Calculated properties

Compound, Space group, Case, Method, Remark, Result
β-Ga2O3, -, "In_Ga-Ga_i, charge +1, on the Ga site with 6 O at 1.94 to 2.07 Å", DFT-r2SCAN, -, "Ga Bader charge (one atom, 4.0 Å from the defect center) 1.89 e; O Bader charge (one atom, 4.1 Å from the defect center) -1.29 e; O Bader charge (one atom, 4.2 Å from the defect center) -1.30 e; Ga Bader charge (one atom, 4.9 Å from the defect center) 1.99 e"
zincblende GaAs, #216, "point defect Ga_i, charge +1", DFT-r2SCAN, -, "Ga Bader charge (one atom, 0.0 Å from the defect center) 0.32 e; mean QTAIM charge q(Ga) of 4 atoms 2.6 Å from the centre of the defect 0.62 e; mean QTAIM charge q(As) of 6 atoms 2.9 Å from the centre of the defect -0.67 e; mean QTAIM charge q(Ga) of 5 atoms 4.7 Å from the centre of the defect 0.67 e"
"bare, unpassivated amorphous InGaZnO4", -, "surface Ga atom (bonded to 4 O, and to I of the adsorbate; 1.8 Å below the adsorbate-free surface's top heavy atom) beside intact adsorbed SiH2I2, coverage 0.86 per nm²", r2SCAN on r2SCAN+rVV10 geometries, "one small patch, and a learned potential made the glass; at best metastable, as a reacted form is lower", initial-state Bader charge of Ga (no core hole) 1.80 e; atoms-in-molecules (AIM) charge on Ga with the core vacancy present and its charge counted 2.11 e
hexagonal GaN, -, "P_N-V_N, charge +3", DFT-r2SCAN, -, "Ga Bader charge (one atom, 3.8 Å from the defect center) 1.51 e; N Bader charge (one atom, 4.0 Å from the defect center) -1.60 e; mean QTAIM charge q(N) of 2 atoms 4.2 Å from the centre of the defect -1.58 e; mean QTAIM charge q(N) of 2 atoms 4.5 Å from the centre of the defect -1.59 e"